Within BEEF-vdW, Hf2Pt3Ni3 [Pmmm, no. 47] (remark: doubtful: the average over energy may be far from the value at the Fermi level itself, and can even change the other way) is found to have a density of states within about 0.4 eV of the Fermi level of 0.283 states/eV per atom.
BiSb2Te4 [R-3m, no. 166] was studied in MS1 (remark: doubtful), where its density of states within about 0.4 eV of the Fermi level equals 0.453 states/eV per atom.
rock salt TiC was studied in r2SCAN-L, where its density of states within about 0.4 eV of the Fermi level equals 0.139 states/eV per atom.
ordered Mg0.5Zn0.5Sc [P4mm, no. 99] was studied in HSE06, where its density of states within about 0.4 eV of the Fermi level equals 0.650 states/eV per atom.
Ag4Cu5 [P3m1, no. 156] was studied in mBEEF, where its density of states within about 0.4 eV of the Fermi level equals 0.277 states/eV per atom.
Within r2SCAN+SOC, BaRh6Si4 [P-6m2, no. 187] is found to have a density of states within about 0.4 eV of the Fermi level of 0.343 states/eV per atom.
BaNi2P3 [P21/c, no. 14] was studied in WC, where its density of states within about 0.4 eV of the Fermi level equals 0.321 states/eV per atom.
Within r2SCAN+rVV10, the Au_Pd defect in La3Pd2Ni7 [C2/m, no. 12] (1 out of 6) is found to have a density of states within about 0.4 eV of the Fermi level of 0.728 states/eV per atom.
The Cl_S defect (3-fold site) in Hf5S8 [R-3m, no. 166] (1 out of 16) was studied in r2SCAN, where its density of states within about 0.4 eV of the Fermi level equals 0.322 states/eV per atom.
Within BEEF-vdW, NbC [P-6m2, no. 187] is found to have a density of states within about 0.4 eV of the Fermi level of 0.768 states/eV per atom.
Within vdW-DF-cx, Mg7Sb [P-6m2, no. 187] (remark: doubtful) is found to have a density of states within about 0.4 eV of the Fermi level of 0.430 states/eV per atom.
Within r2SCAN, the neutral Vac_Al defect (next to 2 Al, 4 As and 2 Sb) in ordered AlAs0.5Sb0.5 [Cm, no. 8] (32 atoms/cell) is found to have a density of states within about 0.4 eV of the Fermi level of 0.334 states/eV per atom.
Within SG4, Ti substituting for Zr (site 1 of 2) in Hf3Zr4TaN8 [R-3m] (1 in 8) is found to have a density of states within about 0.4 eV of the Fermi level of 0.334 states/eV per atom.
Within MGGAC, Sc4IrAg3 [R-3m, no. 166] is found to have a density of states within about 0.4 eV of the Fermi level of 0.698 states/eV per atom.
The neutral Vac_Se defect (site 1 of 4) in Ta2MoSe4Te2 [P3m1, no. 156] (36 atoms/cell) was studied in HSE06 (remark: doubtful: the cells may differ in a second way, such as a distortion that only some of them made, so their differences needn't come from the stated change), where its density of states within about 0.4 eV of the Fermi level equals 0.309 states/eV per atom.
Within HSE06, the As_Ti defect in C15 TiCo2 [Fd-3m, no. 227] (1 out of 8) is found to have a density of states within about 0.4 eV of the Fermi level of 0.499 states/eV per atom, a spin polarisation near the Fermi level of -1.24 %, a net spin moment of the cell of 17.98 μB and a largest spin moment on one atom of 1.912 μB.